Computed values

compound, case, method, remark, ¹⁷O quadrupolar coupling constant C_Q [MHz]
low-density non-crystalline InGaZnO4 (mass density 5.24 g/cm³), "O atom (bonded to 2 In and 1 Ga; to 2 In, 1 Ga and 1 Zn without the defect; 3.06 Å from the defect) at an O vacancy holding two H (charge +2; as one H on metal and a hydroxyl; the missing O was bonded to 2 In and 1 Ga; nearest metals Ga at 1.8 Å, In at 2.3 Å, In at 2.4 Å, Ga at 3.2 Å and In at 3.4 Å)", LAK on r2SCAN geometries, such values missed their lab check; a learned potential made the glass, 3.05